According to r2SCAN+rVV10, (1-ethyl-1,4-cyclohexadiene)(ethylbenzene)ruthenium adsorbed on a full inhibitor layer of acetic acid (bound by AcOH → C2H3O2* + ½ H2; 7.6 per nm²) on clean Ru(0001) (1.57 nm² surface unit cell) has a shortest distance from the molecule's H to an inhibitor's H of 2.33 Å, a height of the precursor's Ru above the undisturbed layer's top heavy atom of 4.9 Å and a net Bader charge of the adsorbed molecule of 0.01 e. At the r2SCAN+rVV10 level, tetrakis(dimethylamido)molybdenum adsorbed on a full inhibitor layer of bis(dimethylamino)dimethylsilane (bound by SiMe2(NMe2)2 → SiC4H12N* + C2H6N*; 1.3 per nm²) on clean W(110) (1.48 nm² surface unit cell) shows a shortest distance from the molecule's H to an inhibitor's H of 2.16 Å, a height of the precursor's Mo above the undisturbed layer's top heavy atom of 3.4 Å and a net Bader charge of the adsorbed molecule of 0.13 e. According to r2SCAN+rVV10, tricarbonyl(cycloheptatriene)molybdenum adsorbed on a full inhibitor layer of butanethiol (bound by BuSH → C4H9S* + ½ H2; 5.6 per nm²), less one molecule per cell, on pristine TiN(100) (1.78 nm² surface unit cell) (remark: the reference layer relaxed to a lower form) has a shortest distance from the molecule's H to an inhibitor's H of 2.17 Å, a height of the precursor's Mo above the undisturbed layer's top heavy atom of 2.8 Å and a net Bader charge of the adsorbed molecule of 0.00 e.